First-principles data

| crystal | space group | system | functional | remark | result |
|---|---|---|---|---|---|
| C20H28N4NiO14 | P-1, #2 | (1-10) slab, outermost layer H, subsurface H2N (out of CH4ON), 2 C (out of C4H), C2H (out of C4H), CH2O (out of CH4ON), HO and N, from the bulk band edges | HSE06 | - | ionization energy 5.90 eV |
| ordered AgInSe1.5S0.5 | C2, #5 | (110) slab, outermost layer Ag, subsurface Se, Ag and Se, from the bulk band edges | r2SCAN+rVV10 | - | ionization energy 5.65 eV |
| ordered Hg0.5Cd0.5Te | P-4m2, #115 | Te_Hg | HSE06 | further charges may be stable | transition level above valence band (+2/+1) 0.17 eV; transition level below conduction band (+2/+1) 0.55 eV; transition level above valence band (+1/0) 0.30 eV; transition level below conduction band (+1/0) 0.42 eV |
| LiNbO3-type TiZnO3 | - | Co_Zn | r2SCAN with HSE06 band edges | further charges may be stable | transition level above valence band (0/-1) 3.51 eV; transition level below conduction band (0/-1) 1.06 eV |
| α-RuP4 | P21/c, #14 | (010) slab, outermost layer P, subsurface P and Ru, from the bulk band edges | HSE06 | - | electron affinity 4.16 eV |
| B2 IrY | - | (110) slab, outermost layer IrY, subsurface IrY | r²SCAN | - | tensile surface stress averaged over directions 2.9 N/m |
| alpha-Ge3N4 | - | P_N, Wyckoff 6c, x = 0.0, y = 0.68, z = 0.04 | r2SCAN with HSE06 band edges | further charges may be stable | emission width at 300 K (electron capture at charge +2) 0.82 eV |
| ordered In0.875Al0.125P | F-43m, #216 | Fe_In, crystallographic site 4a located at 0, 0, 0 | HSE06 | - | transition level above valence band (0/-1) 0.79 eV; transition level below conduction band (0/-1) 0.91 eV |
| intermetallic La3TiBi5 | P63/mcm, #193 | (0001) slab, outermost layer a half-occupied layer of TiBi2, subsurface La3Bi3 | r2SCAN+rVV10 | - | outer atoms move out from slab middle (Ti) -0.58 Å; outer atoms move out from slab middle (Bi) -0.08 Å |
| Lu0.375Sc0.625VO4 | I41/amd, #141 | random solid solution | r²SCAN | - | mixing energy 4.2 meV/atom; interaction parameter 0.107 eV per shared site; density 4.77 g/cm³; volume above Vegard's law 0.1 % |
| ZrHTeI | R3m | - | r2SCAN+rVV10 | - | volume 23.0 Å³ per atom |
| Mg2SeS | R-3m | Se vacancy | HSE06 | further charges may be stable | transition level above valence band (+2/+1) 2.03 eV; transition level below conduction band (+2/+1) 0.87 eV; transition level above valence band (+1/0) 2.17 eV; transition level below conduction band (+1/0) 0.72 eV |